[r²SCAN with HSE06 band edges] carborundum (space group P3m1), nitrogen incorporated on the carbon sublattice, Wyck. 1a, frac. coords. 0 0 0.55, most defect-favoring growth limit: E_f(q = +1, E_F = E_VBM) = -1.32 eV, E_f(q = 0, E_F = E_VBM) = 1.27 eV